DFT (PBEsol) gives B2 FeSi(110) surface (spin polarisation off) a work function of 5.0 eV. DFT (r2SCAN) gives Nb3HC2O (#164) an atomic volume of 11 Å³/atom. hybrid DFT (HSE06) predicts that PbHfO3 (R-3) has a net magnetic moment μ of 0.0 Bohr magnetons per atom. DFT (r2SCAN) gives Bi2TiO5 (#8) a density of 7.33 g/cm³, a formation energy with respect to competing phases of 26 meV/atom and a cohesive energy of the solid of 4.97 eV per atom.